With PBEsol, we obtain for IrNb2ZrSi4 (#6) a mean first-shell distance at the Nb site of 2.879 angstrom. With PBEsol, we obtain for Nb3NiSi4 (Pm) a mean first-shell distance at the Nb site of 2.730 angstrom.